## ML PdSe₂/Co (101̄0) interface
r2SCAN+rVV10 results
remark: the sheet didn't stay whole
rigid work of separation: 3.765 J/m2
vertical distance between the monolayer and the surface: 1.577 Å
work function Φ of the contact: 4.795 eV
vacuum level shift on adding the 2D layer: 0.436 eV

## film of 6H SiC (0001)B on hexagonal MoS₂ (0001)
r2SCAN+rVV10 results
work per unit area to separate the interface into two free surfaces: 0.63 J/m2
closest atomic contact across the interface: 2.27 Å
interfacial dipole: 0.34 eV

## a-Al₀.₈Ge₀.₂O₁.₆/4H-SiC insulator-semiconductor interface
r2SCAN with hybrid band edges results
remark: a learned potential made the glass
ΔE_v (barrier for holes): 2.817 eV

## As in place of Si at the interface of TiSi(001) on Si(111), 1.95×10¹⁴ per cm²
r²SCAN results
remark: the contact is strongly strained; an idealized interface; this method failed its lab check
energy on the substitutional site in the interior of Si relative to the main interface site: 1.10 eV
relative energy ΔE (Si site, Si atomic layer 6, main interface site = 0): 1.06 eV
substitutional impurity energy in the third atomic plane of silicon, referenced to the principal interface site: 0.87 eV
energy difference ΔE (substitutional site in the 2nd Si atomic plane minus main interfacial site): 0.67 eV
ΔE vs. main interface site (Si site, atomic layer 1 of Si): 0.49 eV
E(Si site, 1st atomic layer of TiSi) − E(main interface site): 0.00 eV

## Al (111)/β-silicon nitride-type Si₃N₄ (0001)
r2SCAN+rVV10 results
interface distance d_int: 1.76 Å

## a-Hf₀.₈Y₀.₂O₁.₁₆N₀.₅/ML WS₂ insulator-semiconductor interface
r²SCAN results
remark: a learned potential made the glass; this method failed its lab check
dielectric film density: 8.678 g/cm^3
optical permittivity of the dielectric: 4.968

## monoclinic AlGa₃N₄ (010) [wurtzite (11-20)] on a hexagonal MoSe₂ (0001) substrate
r2SCAN+rVV10 with HSE06 band edges results
band offset VBM(AlGa₃N₄) − VBM(MoSe₂): -0.96 eV
band offset CBM(AlGa₃N₄) − CBM(MoSe₂): 1.38 eV

## ML α-In₂Se₃ (octahedral In down)/TiSe₂ interface
r2SCAN+rVV10 with HSE06 band edges results
remark: this method failed a lab check: a barrier's change between two contacts, against spectra
φ_Bn: 0.127 eV
φ_Bp: 1.41 eV